Task: estimate the r2SCAN result for Rb2MoAs2O9 (space group P-1).
Answer: shear modulus 15.6 GPa, E 39.4 GPa, Poisson ratio 0.26, calculated density 3.90 g/cm^3, K 25.0 GPa and AU 1.4

Q: What does r2SCAN give for LaO(O2) (space group Cmcm)?
A: The electric field gradient Vzz at La is 8.96 ×10²¹ V/m², the La-site field-gradient asymmetry parameter is 0.80, the magnitude of the La quadrupole coupling constant is 44.6 MHz and the highest zero-field quadrupole resonance frequency of the La nuclei is 8.90 MHz.

Task: estimate the r2SCAN result for Y8Rh5C12 (space group C2/m).
Answer: per-atom electron population of the occupied Y(4d) states 1.9, centre of gravity of the occupied Y 4d states with respect to the Fermi energy -3.44 eV, per-atom electron population of the occupied Rh(4d) states 8.2, centre of gravity of the occupied Rh 4d states with respect to the Fermi energy -2.64 eV, per-atom electron population of the occupied C(2p) states 3.2 and centre of gravity of the occupied C 2p states with respect to the Fermi energy -5.20 eV

Task: estimate the r2SCAN+U+rVV10 result for MnCl2·H2O (space group Pnma).
Answer: electron effective mass along b 0.78 m0 and electron effective mass along a 20 m0